crystal, case, method, largest N-Zr-S angle [degrees]
gaseous Zr(NMe2)3(SMe), name: tris(dimethylamido)(methanethiolato)zirconium, ωB97X-D3(BJ), 112